First-principles data

[RPBE ΔSCF on r2SCAN+rVV10 geometries] bare W(110), surface W atom (bonded to H and 10 W, and to Br of the adsorbate; 0.1 Å above the adsorbate-free surface's top heavy atom) beside reacted HBr (split into Br (on W) and H (on W)), coverage 0.88 per nm² (remark: its lab check passed, but had no case like this; other products may be lower): BE(W 4f7/2) relative to the Fermi edge with single-line experimental calibration = 31.36 eV, ΔEB(W 4f7/2) relative to the substrate line = -0.03 eV